Calculated properties

Within GGA-PBEsol, hexagonal Co9Mg5P7 in P-6 (+1% uniaxial strain along [0001]) is found to have a density of states N(E) averaged over approximately EF ± 0.4 eV of 0.639 states/eV per atom, a strain energy per atom of 0.644 meV per atom and a uniaxial stress (tension positive) of 1.709 GPa. orthorhombic LiHgTe in Pnma was studied in GGA-PBEsol, where its density of states N(E) averaged over approximately EF ± 0.4 eV equals 0.289 states/eV per atom. TaWN2 in Cm (-1.6% biaxial strain in the (001) plane) was studied in r²SCAN, where its density of states N(E) averaged over approximately EF ± 0.4 eV equals 0.346 states/eV per atom, its strain energy per atom equals 11.10 meV per atom and its average in-plane stress (tensile positive) equals -9.165 GPa. Within GGA-PBE, trigonal ZrTaC in P3m1 is found to have a density of states N(E) averaged over approximately EF ± 0.4 eV of 0.768 states/eV per atom. Nb6AsP5 in Imm2 (+2.4% uniaxial strain along [010], other dimensions held) was studied in GGA-PBEsol, where its density of states N(E) averaged over approximately EF ± 0.4 eV equals 0.272 states/eV per atom, its strain energy per atom equals 8.853 meV per atom and its uniaxial stress (tension positive) equals 7.694 GPa. Si3C in P3m1 was studied in GGA-PBEsol, where its density of states N(E) averaged over approximately EF ± 0.4 eV equals 0.229 states/eV per atom. Within BLYP, tetragonal IrRuO4 in P-421m (+1.5% biaxial strain in the (110) plane) is found to have a density of states N(E) averaged over approximately EF ± 0.4 eV of 0.497 states/eV per atom. orthorhombic Co5PdGeSi5 in Pmm2 was studied in GGA-PBE, where its density of states N(E) averaged over approximately EF ± 0.4 eV equals 0.590 states/eV per atom, its spin polarization around the Fermi energy equals -17.04 % and its largest atomic spin magnetic moment equals 0.508 μ_B. Ga2AsN3 in R3 was studied in GGA-PBEsol, where its density of states N(E) averaged over approximately EF ± 0.4 eV equals 0.151 states/eV per atom. Within r²SCAN+rVV10, orthorhombic Ti3HfSi8 in Amm2 is found to have a density of states N(E) averaged over approximately EF ± 0.4 eV of 0.259 states/eV per atom. Within PBE+D3(BJ), trigonal HfMoW2S8 in P3m1 is found to have a density of states N(E) averaged over approximately EF ± 0.4 eV of 0.104 states/eV per atom. Within GGA-PBEsol, rhombohedral Ni9LaMg2 in R-3m is found to have a density of states N(E) averaged over approximately EF ± 0.4 eV of 1.025 states/eV per atom.